First-principles data

rev-vdW-DF2 predicts that SiH2CH3 adsorbed on Ni-terminated δ-Ni2Si(100) (axes b < a < c) precovered with 22.9 Ni per nm² (1.05 nm² cell) has a net charge of the adsorbed species by Bader analysis of 0.22 e, an adsorption-induced work function change of -0.20 eV and an ω_max of the adsorbate (harmonic) of 3021 cm-1.
RPBE on r2SCAN geometries predicts that vacancy-mediated In diffusion in NbC [Fm-3m] (on Nb's site, paired with a vacancy of Nb) (remark: the same calculation in r2SCAN missed its lab check; the ideal crystal is unstable in this method; an upper bound) has an E_a for diffusion at constant c_v of 3.64 eV.
harmonic transition-state theory on rev-vdW-DF2 gives splitting of CHCHC* into co-products CHC* and CH* on the (100) face of iridium (remark: this method missed its lab check on barriers) a log₁₀ of the forward rate constant k_f (s⁻¹) at 200 °C of 3.0, a log₁₀ of the forward rate constant k_f (s⁻¹) at 300 °C of 4.8, a log₁₀ of the forward rate constant k_f (s⁻¹) at 400 °C of 6.1 and a log10 of the reverse reaction rate per site in s⁻¹ at unit coverages and 300 °C of -3.3.
DFT-HSE06 gives Re on Sn's site in rutile SnO2 [P42/mnm] (in its lowest form at each charge) (remark: the supercell may bias an open shell's anisotropy; not checked against measurements) a lowest principal value of the elastic dipole tensor for q = +2, E_F = E_VBM (positive = expansive) of -9.8 eV, an intermediate principal value of the elastic dipole tensor (positive = expansive) for charge state +2, Fermi level at the VBM of -4.0 eV and a largest eigenvalue of the defect force-dipole tensor at charge +2, with the Fermi level at the valence band edge (positive when the defect expands the lattice) of -3.8 eV.
DFT-r2SCAN gives an excess Rh atom in non-crystalline ZrSiO4 (charge +2, mean over cells' lowest sites) (remark: this method missed its lab check; a learned potential made the glass) a first-neighbour distance of the Rh atom of 2.04 angstrom.
DD-PBE0 on HSE06 geometries predicts that Cr on the Zr site in monoclinic ZrO2 [P2_1/c] (charge +1, spin 1/2, about C1 symmetry, nucleus: O with 1 Cr at 1.62 Å and 2 Zr at 2.43 to 2.58 Å, 1.62 Å from the atom with the most spin) has a ¹⁷O A_iso of 11.3 MHz, an axial component of the ¹⁷O hyperfine tensor, (A∥ − A_iso)/2 of -7.11 MHz, a nuclear quadrupole coupling constant of ¹⁷O of 0.98 MHz and a Voronoi atomic spin population ρ of -0.147 electrons.
PBEsol on r2SCAN geometries gives an excess Mo atom in non-crystalline ZnSnO3 (charge +5, mean over cells) (remark: not checked against measurements; a learned potential made the glass; charge or spin leaves the guest in some cells; a saddle is unconfirmed; a lower path may be missing) an E_m (10 Å, from lowest-energy site) of 7.08 eV.
DFT-r2SCAN gives a Zn atom (with a share of the trapped electrons; neighbours O at 1.93, 2.08 and 2.13 Å; nearest metal Zn at 2.46 Å; 1.64 Å from the defect) at an O vacancy with one H 2.7 Å away (charge -1; as H on metal; the missing O was bonded to 1 In and 3 Zn; the metals nearest to the vacant site are Zn at 1.6 Å, Zn at 1.8 Å, In at 2.0 Å, Zn at 2.2 Å and Zn at 3.1 Å) in amorphous In-Ga-Zn-O (In:Ga:Zn = 5:1:6) (remark: such values missed their lab check; a learned potential made the glass; it may ionize in a larger cell; metals trap two of the electrons, and in HSE06 such forms are almost never as stable as charge +1) a ⁶⁷Zn C_Q of -17.0 MHz and a quadrupole asymmetry parameter η of 0.79.